First-principles data

monoclinic MoTi2Se6 (C2/m) by rVV10 → mean distance from the Ti site to its 6 nearest neighbours 2.576 Å
Ti5Al3N8 (C2/m) by r²SCAN → mean distance from the Ti site to its 6 nearest neighbours 2.125 Å
monoclinic ordered Hf0.25Zr0.25Ti0.5S2 (C2/m) by r²SCAN → mean distance from the Ti site to its 6 nearest neighbours 2.446 Å
monoclinic ordered Ti0.5Zr0.5Se1.5Te0.5 (P2_1/m) by PBE+D3(BJ) → mean distance from the Ti site to its 6 nearest neighbours 2.661 Å
monoclinic Ge3TiO8 (P2/m) by r²SCAN → mean distance from the Ti site to its 6 nearest neighbours 1.949 Å
monoclinic LuTiSi2O7 (C2/c) by r²SCAN → mean distance from the Ti site to its 6 nearest neighbours 2.126 Å
monoclinic Ta2TiW2C5 (C2/m) by r²SCAN → mean distance from the Ti site to its 6 nearest neighbours 2.185 Å
monoclinic ordered Hf0.75Ti0.25O2 (P2/m) by r²SCAN → mean distance from the Ti site to its 6 nearest neighbours 1.994 Å